First-principles data

LiZrSiAs (space group No. 129) was studied in r²SCAN, where its mass density equals 5.00 g/cc, its energy relative to the most stable decomposition products equals 0 meV atom⁻¹, its cohesive energy equals 4.59 eV per atom and its density of states at the Fermi energy equals 0.16 per eV per atom.
Within r²SCAN, La₃PbH (space group No. 221) is found to have a heat of formation of -0.55 eV per atom.
LiCaAl (space group No. 74) was studied in r2SCAN, for the best-conducting or the mean polarisation, where its lowest plasmon excitation energy (polarization-averaged or polarized along the best-conducting direction) equals 11.01 eV.
Sc₂TcAg (space group No. 123) was studied in r²SCAN, where its unscreened plasma frequency ωp from the r²SCAN functional equals 4.41 eV, its r2SCAN electron-phonon resistivity at 77 K in the Ziman approximation equals 2.59 μΩ cm, its r2SCAN relative temperature coefficient of the electron-phonon resistivity, d(ln ρ)/dT, at 300 K equals 0.363 % per K, its r2SCAN Drude scattering time τ at 300 K equals 15.2 fs, its ρ_max/ρ_min over crystal directions equals 3.32 and its intrinsic (phonon-limited) resistivity along the easy transport direction at 300 K equals 8.88 μΩ cm.
As4S (space group Pmma) was studied in r2SCAN+rVV10, where its electron effective mass equals 0.28 m0.
Within PET-OMAD, anharmonic (SCPH) (on a structure that the potential relaxed and DFT didn't), Ag2BaSiTe4 (space group I-42m) (temperature: 300) is found to have a minimum static SCPH frequency in the supercell at 300 K with a machine-learning interatomic potential of -15 1/cm, a static-limit frequency of the lowest-lying mode that doubles the unit cell, from SCPH at 300 K with a machine-learned force field of -7 1/cm and a σ^A(300 K) from SCPH using an ML potential of 0.55.
Within r²SCAN, Mg₃Sn (space group No. 221) is found to have a net spin moment of 0.00 μ_B/atom.
Within at 0 K, r2SCAN, stillwellite-type barium borophosphate is found to have a max. clamped EO coefficient rij of 0.47 pm/V, a maximum clamped electro-optic figure of merit n³r of 2.2 pm/V and a max. n³r^S/ε (ε parallel to the field) of 0.28 pm/V.
Within r²SCAN, Sr₂CuZn₂P₃ (space group No. 194) is found to have a highest hole effective mass in any crystal direction of 3.95 m0, a VB1–VB2 splitting at the VBM of 0.00 eV and a Nv*K* (electrons) of 3.2.
YMg₂Pt (space group No. 225) was studied in r²SCAN, where its mass density equals 7.14 g/cc, its energy relative to the most stable decomposition products equals 278 meV atom⁻¹, its cohesive energy equals 3.79 eV per atom and its density of states at the Fermi energy equals 0.51 per eV per atom.
CdIr₂Te₄ (space group No. 227) was studied in r2SCAN+rVV10, where its net spin moment equals 0.00 μ_B/atom.
Ge₂SiO₄(BO₃) (space group No. 3) was studied in r2SCAN+rVV10, where its calculated band gap equals 3.85 eV.
La₂CdSe₄ (space group No. 122) was studied in G0W0@r2SCAN, where its lowest direct QP gap from one-shot GW starting from r2SCAN equals 2.13 eV and its energy of the minimum direct gap above Eg in r²SCAN-based G₀W₀ equals 0.00 eV.
ScMnB2 (space group Pnma) was studied in r²SCAN, where its volume per atom equals 10.7 Å^3/atom.
K₃Cd₄As₄ (space group No. 139) was studied in r²SCAN, where its net spin moment equals 0.00 μ_B/atom.
Within PBEsol, ordered Li₂BeGe₀.₅Si₀.₅ (space group No. 187) is found to have an intrinsic (phonon-limited) resistivity along the easy transport direction at 300 K of 16.93 μΩ cm, a ρ_max/ρ_min over crystal directions of 3.85, a resistivity due to phonon scattering at 77 K, calculated with Ziman's formula of 1.68 μΩ cm, a phonon-limited temperature coefficient of resistivity α (300 K) of 0.466 % per K, a Drude relaxation time at 300 K of 26.8 fs and a PBEsol plasma energy of 2.85 eV.